Simulation summary

According to r2SCAN on r2SCAN+rVV10 geometries, a C atom (in C5H5Mn; bonded to H, 2 C and Mn; one of 5 alike) of the adsorbed product of the step O-H* + MnCp2 → O-Mn(C5H5)* + CpH on hydroxylated α-cristobalite SiO2(101) (single silanols, 4.9 OH/nm²) (adsorbed at a surface density of 0.61 × 10¹⁴ per cm²) (remark: the product may have lower forms) has a ground-state q_Bader(C) of -0.10 e, a Bader charge on C in the core-hole state, including the charge of the hole of -1.26 e, a change in adsorbate Bader electron population from the ground state to the core-hole state (overestimates electron transfer) of 0.11 and a peak-to-peak variation of the initial-state carbon 1s shift among like atoms of 0.15 eV.
According to r2SCAN on r2SCAN+rVV10 geometries, a C atom (in C9H24N3Zr; bonded to 2 H, N and C; C-N 1.45 Å, C-C 1.53 Å; one of 2 alike) of the adsorbed product of the step Zr(NEtMe)4 → Zr(NEtMe)3* + NEtMe* on bare TiN(100) (coverage 0.86 per nm²) (remark: the product may have lower forms; the hole is probably overscreened in this small cell) has a Bader charge on C in the core-hole state, including the charge of the hole of -0.74 e and a change in adsorbate Bader electron population from the ground state to the core-hole state (overestimates electron transfer) of 0.67.
At the r2SCAN on r2SCAN+rVV10 geometries level, a C atom (in C8H12Pt; bonded to 3 C) of reacted Pt(MeCp)Me3 (split into C9H15Pt (on N and Si) and H (on N)) on clean (0001) surface of β-Si3N4 (adsorbed at a surface density of 0.67 × 10¹⁴ per cm²) (remark: the surface is metastable, as it has a lower form; other products may be lower; less sure, as electrons probably drifted into a level that the hole pulls down) shows a Bader charge on C in the core-hole state, including the charge of the hole of -1.17 e and a change in adsorbate Bader electron population from the ground state to the core-hole state (overestimates electron transfer) of 0.32.
At the r2SCAN on r2SCAN+rVV10 geometries level, a C atom (bonded to 2 H and 2 C; one of 2 alike) of intact adsorbed (1,3-cyclohexadiene)(methylcyclopentadienyl)iridium on clean Ir(111) (adsorbed at a surface density of 0.98 × 10¹⁴ per cm²) (remark: partly dissociated, with a bond stretched by over 18%) shows a ground-state q_Bader(C) of 0.04 e.
At the r2SCAN meta-GGA level, rhodium at an interstitial site (Rh_i) in 4H-SiC (P6_3mc, No. 186) (4H polytype, charge -1, atom: C with 4 Si at 1.75 to 2.03 Å and 1 Rh at 2.07 Å, 2.1 Å from the defect) shows a C Bader charge q (ground state) of -2.49 e and a Δq_Bader(C) relative to the pristine bulk of 0.24 e.